DFT results

* AlIn3Sb4 in P3m1, neutral indium-on-aluminum antisite, 32-atom host supercell: RS-DDH calculated widest band gap in the vicinity of the Fermi level 0.438 eV, calculated energy separation between the highest filled and lowest empty states 0.438 eV
* InAl5P6 in C222: MVS calculated widest band gap in the vicinity of the Fermi level 2.157 eV, calculated energy separation between the highest filled and lowest empty states 2.157 eV